Task: estimate the vdW-DF2 result for tetragonal ordered Ba0.5Sr1.5NiBiO6 in P-4m2 (remark: doubtful: it includes the strain energy of another functional's geometry).
Answer: E_mix (ref. Ba2NiBiO6 and Sr2NiBiO6, both Fm-3m) 1.931 meV atom⁻¹